Formula & System & Functional & Remark & Log10 of the prefactor of the reaction from the adsorbed state in s⁻¹ (250 °C) & Log10 of the rate constant of the reaction from the adsorbed state in s⁻¹ (250 °C) \\
\hline
amorphous SiO2 with 4.1 OH per nm² & reaction O-[C4H12NSi]* + Ru(EtCp)(NC4H4) → O-Ru(NC4H4)* + [C4H12NSi]EtCp (Ru(EtCp)(NC4H4) = (ethylcyclopentadienyl)(pyrrolyl)ruthenium) at a full inhibitor layer of bis(dimethylamino)dimethylsilane (bound by SiMe2(NMe2)2 + H* → SiC4H12N* + C2H7N; 2.1 per nm²), less one molecule per cell,, 1.45 nm² cell, gas at 10 Pa & transition-state theory on r2SCAN+rVV10 & not checked against measurements; from a constrained structure, not a true saddle; one patch of a glass that a learned potential made; the reference layer relaxed to a lower form; the slab has a lower form; with estimated vibrations & 11.8 & -35.0 \\
bare (0001) face of ruthenium & reaction Ru(tmm)(CO)3 → Ru(tmm)(CO)2* + CO* (Ru(tmm)(CO)3 = tricarbonyl(trimethylenemethane)ruthenium) at a full inhibitor layer of butylamine (bound by BuNH2 → C4H10N* + ½ H2; 2.5 per nm²), 1.57 nm² supercell, gas pressure 10 Pa & transition-state theory on r2SCAN+rVV10 & not checked against measurements; from a constrained structure, not a true saddle; the inhibitors move aside, over an unknown barrier; the rate leaves out the wait in a deeper state, so may be far too fast; the top may be a constrained point on the way into the layer; with estimated vibrations & 12.8 & 4.8 \\
bare (111) face of copper & reaction Ta(NMe2)5 → C10H29N5Ta* + H* (by C-H scission; Ta(NMe2)5 = pentakis(dimethylamido)tantalum) at a full inhibitor layer of butanethiol (bound by BuSH → C4H9S* + ½ H2; 6.1 per nm²), less one molecule per cell,, 1.48 nm² supercell, gas pressure 10 Pa & transition-state theory on r2SCAN+rVV10 & not checked against measurements; a surface atom is drawn up, over an unknown barrier; from a constrained structure, not a true saddle; with estimated vibrations & 14.1 & -20.1 \\
amorphous Si₃N₄ with 4.3 NH₂ and 4.3 NH per 100 Å² of surface & reaction Mo(CO)6 → MoC6O6(NH2)* (in which the surface's Si-N bond parts, with what it took from the surface in brackets), 1.16 nm² supercell, gas pressure 10 Pa & transition-state theory on r2SCAN+rVV10 & this method missed its lab check on sticking probabilities; its edge-sharing tetrahedra may be unusually reactive; one patch of a glass that a learned potential made; the slab has a lower form; with estimated vibrations & 12.6 & -2.2 \\
bare (110) face of tungsten & reaction Mo(CO)6 → Mo(CO)5* + CO* at a full inhibitor layer of butylphosphonic acid (bound by BuPO3H2 → PC4H10O3* + ½ H2; 5.4 per nm²), less one molecule per cell,, 1.48 nm² supercell, gas pressure 10 Pa & transition-state theory on r2SCAN+rVV10 & not checked against measurements; a higher saddle may lie on the way; from a constrained structure, not a true saddle; the inhibitors move aside, over an unknown barrier; the reference layer relaxed to a lower form; with estimated vibrations & 10.0 & -11.4 \\
bare TiN(100) & reaction Ru(PhEt)(Et-chd) → Ru(PhEt)* + Et-chd* (Ru(PhEt)(Et-chd) = (1-ethyl-1,4-cyclohexadiene)(ethylbenzene)ruthenium) at a full inhibitor layer of butanethiol (bound by BuSH → C4H9S* + ½ H2; 5.6 per nm²), less one molecule per cell,, 1.78 nm² cell, gas at 10 Pa & transition-state theory on r2SCAN+rVV10 & not checked against measurements; a structure isn't fully relaxed; from a constrained structure, not a true saddle; the reference layer relaxed to a lower form; with estimated vibrations & 13.9 & -30.5 \\